Computed values

We ran r²SCAN+rVV10//rev-vdW-DF2 on an adlayer of atomic Al on Mo(111) (1.2 nm² cell) (remark: not checked against measurements) and found that its mean energy of formation per adsorbate from Al(s) at 0.8 per nm² is -1.51 eV, its mean energy of formation per adsorbate from Al(s) at 5.8 per nm² is -1.43 eV, its mean energy of formation per adsorbate from Al(s) at 6.7 per nm² is -1.40 eV, its mean energy of formation per adsorbate from Al(s) at 8.3 per nm² is -1.31 eV, its mean energy of formation per adsorbate from Al(s) at 11.6 per nm² is -1.13 eV and its mean energy of formation per adsorbate from Al(s) at 14.1 per nm² is -1.03 eV.

We ran rev-vdW-DF2 on a layer of N,N'-dimethylacetamidinate adsorbed on Ru(101̄5) (1.35 nm² cell, Me-amd: N,N'-dimethylacetamidinate) (remark: not checked against measurements; a forced packing, past saturation) and found that its average formation energy per adsorbate at a coverage of 4.4 nm⁻², relative to gas-phase CH₄, NH₃ and H₂ is 3.31 eV and its average formation energy per adsorbate at a coverage of 5.2 nm⁻², relative to gas-phase CH₄, NH₃ and H₂ is 4.19 eV.

We ran r²SCAN+rVV10//rev-vdW-DF2 on a layer of adsorbed SiH₃ on Si-terminated hexagonal MoSi₂(101̄1) (simulation cell of 1.07 nm² in the surface plane) (remark: not checked against measurements; the surface itself rearranges; at best metastable in rev-vdW-DF2) and found that its mean reaction energy per adsorbate for forming the adlayer from SiH₄(g) and H₂(g), at 7.5 nm⁻² is -0.35 eV and its mean reaction energy per adsorbate for forming the adlayer from SiH₄(g) and H₂(g), at 8.4 nm⁻² is -0.31 eV.

We ran rev-vdW-DF2 on an adlayer of atomic Ti on Si/Ti-terminated C54-TiSi2(131) (axes a < b < c) (1.11 nm² cell) (remark: not checked against measurements; the program warned about an electronic state) and found that its mean energy of formation per adsorbate from Ti(s) at 16.3 per nm² is 0.08 eV.

We ran RPBE//rev-vdW-DF2 on an overlayer of NH₂ species on the NiSi(010) slab terminated by both Ni and Si atoms (bulk axes b < a < c) (simulation cell of 1.16 nm² in the surface plane) (remark: not checked against measurements; the surface itself rearranges; lies above a mixture of thinner and denser layers in rev-vdW-DF2; may be far too high, as forms that rebuild the surface were set aside) and found that its mean reaction energy per adsorbate for forming the adlayer from NH₃(g) and H₂(g), at 13.0 nm⁻² is 0.32 eV.